Calculated properties

Calculations on Co2TiAs2 [P-3m1, no. 164] with DFT (r2SCAN) yield a ΔE_f of -0.43 eV/atom.